Ag₂In₃Sn₂(1 0 0) slab [C2/m, no. 12], 8.3 Å thin film by HSE06 (remark: doubtful) → density of states within about 0.2 eV of the Fermi level 0.320 states/eV per atom
Rh₆ScZr₅(0 1 0) slab [Cmmm, no. 65], 13.8 Å thin film by r2SCAN → density of states within about 0.2 eV of the Fermi level 0.610 states/eV per atom
Al₂NiTi(11-20) slab [P3m1, no. 156], 7.0 Å thin film by BEEF-vdW → density of states within about 0.2 eV of the Fermi level 0.808 states/eV per atom
HfZrRuCo [F-43m], (110) surface, 4.5 Å film by r2SCAN → density of states within about 0.2 eV of the Fermi level 0.815 states/eV per atom, spin polarisation near the Fermi level -17.93 %, largest spin moment on one atom 1.076 μB
WMoCrC3 [P3m1] by r2SCAN → density of states within about 0.2 eV of the Fermi level 0.212 states/eV per atom
Hf₂N₄NbZr(1 0 0) slab [I-4m2, no. 119], 4.5 Å thin film by PBEsol → density of states within about 0.2 eV of the Fermi level 0.494 states/eV per atom
AgAu₂Zn₄ [R-3m, no. 166] by r2SCAN → density of states within about 0.2 eV of the Fermi level 0.264 states/eV per atom
La₂Pd₂RhSn₃Y(0 1 0) slab [Amm2, no. 38], 6.5 Å thin film by r²SCAN+SOC → density of states within about 0.2 eV of the Fermi level 0.674 states/eV per atom
GaNSr(1 1 0) slab [P4/nmm, no. 129], 10.7 Å thin film by PBEsol → density of states within about 0.2 eV of the Fermi level 0.198 states/eV per atom
BPt₂Rh(1 0 0) slab [Pmmn, no. 59], 4.2 Å thin film by HSE06 → density of states within about 0.2 eV of the Fermi level 0.562 states/eV per atom
GaIn₈Sn₆(10-11) slab [R-3, no. 148], 13.6 Å thin film by PBEsol → density of states within about 0.2 eV of the Fermi level 0.449 states/eV per atom
MnS₂ [R-3m, no. 166], two-dimensional structure, number of layers: 1 by rMS-RPBEl → density of states within about 0.2 eV of the Fermi level 0.187 states/eV per atom, spin polarisation near the Fermi level -27.72 %, largest spin moment on one atom 2.912 μB
Co(0001) slab [P6/mmm, no. 191], 6.4 Å thin film by PBEsol → density of states within about 0.2 eV of the Fermi level 1.259 states/eV per atom, spin polarisation near the Fermi level -75.79 %, largest spin moment on one atom 1.697 μB, orbital moment of the most magnetic element 0.067 μB
ordered ScAs₀.₅Sb₀.₅(1 1 0) slab [P4/mmm, no. 123], 16.9 Å thin film by PBEsol → density of states within about 0.2 eV of the Fermi level 0.122 states/eV per atom
Ba2Zn [I4/mmm], (110) surface, 14.3 Å film by vdW-DF3-opt1 → density of states within about 0.2 eV of the Fermi level 1.169 states/eV per atom
ReSe₄W [Pmmn, no. 59], two-dimensional structure, number of layers: 2 by optB86b-vdW → density of states within about 0.2 eV of the Fermi level 0.446 states/eV per atom
MoTa₃W [C2/m, no. 12] by HSE06 → density of states within about 0.2 eV of the Fermi level 0.629 states/eV per atom
GaPt₂Ti(10-10) slab [P6₃/mmc, no. 194], 10.9 Å thin film by TASK → density of states within about 0.2 eV of the Fermi level 0.507 states/eV per atom
AlBaZn₂(11-20) slab [R3m, no. 160], 8.7 Å thin film by HSE06 (remark: doubtful) → density of states within about 0.2 eV of the Fermi level 0.309 states/eV per atom
C₃Ti₂V₂ [C2/m, no. 12] by PBEsol → density of states within about 0.2 eV of the Fermi level 0.404 states/eV per atom, shear modulus (Hill average) 156.1 GPa, Young's modulus (Hill average) 377.9 GPa, Poisson's ratio (Hill average) 0.210, longitudinal speed of sound in a polycrystal 9.001 km/s, transverse speed of sound in a polycrystal 5.451 km/s
CoCu₅Ni₄ [C2/m, no. 12] by r2SCAN → density of states within about 0.2 eV of the Fermi level 0.744 states/eV per atom, spin polarisation near the Fermi level -58.15 %, largest spin moment on one atom 2.072 μB
CaMg₃(10-10) slab [P6₃/mmc, no. 194], 11.7 Å thin film by PBEsol (remark: doubtful) → density of states within about 0.2 eV of the Fermi level 0.650 states/eV per atom
Ag₃Cu₇ [P4mm, no. 99] by HSE06 → density of states within about 0.2 eV of the Fermi level 0.239 states/eV per atom
Al₅Cu₄Ni(1 0 1) slab [P4/mmm, no. 123], 8.7 Å thin film by r²SCAN+rVV10 (remark: doubtful) → density of states within about 0.2 eV of the Fermi level 0.263 states/eV per atom